First-principles data

When CrCuK4S4 (#23) (-1% biaxial strain parallel to (001)) is calculated with PET-OMat-S (machine-learned potential), the ΔE vs. the undeformed cell is 0.815 meV atom⁻¹ and the average in-plane normal stress (+ tensile, − compressive) is -0.492 GPa.